Computed values

Crystal  System  Functional  Remark  Result
hydroxylated α-cristobalite SiO<sub>2</sub>(101) (single silanols, 4.9 OH/nm²)  band of the bend of OH bonded to Si (mixed with the Si-O stretch of OH bonded to Si; motion of the slab's own bonds; 2 modes per cell) at the reacting site before the step O-H* + SiPh(OMe)3 → O-SiPh(OMe)2* + MeOH, in-plane cell area of 1.6 nm²  r²SCAN+rVV10  not checked against measurements  infrared intensity (per cell, field normal to the surface) 2.9 km/mol
a-InGaZnO<sub>4</sub> (cooling rate 3 K/ps)  O atom (of a hydroxyl; neighbours Zn at 2.02 Å (which has 4 O), In at 2.15 Å (6 O), In at 2.46 Å (6 O); H at 0.969 Å; 0.97 Å from the defect) at interstitial H (charge +1; as a hydroxyl; nearest metals Zn at 2.4 Å, In at 2.6 Å, In at 2.7 Å, In at 2.8 Å and In at 2.8 Å), 1 eV line broadening, absolute energy scale set by the measured peak of ZnO  LAK with a full core hole on r²SCAN geometries  not checked against measurements; a learned potential made the glass  peak cross-section of the O K-edge absorption (1st of 2 peaks) 1.43 Mb; peak cross-section of the O K-edge absorption (2nd of 2 peaks) 0.74 Mb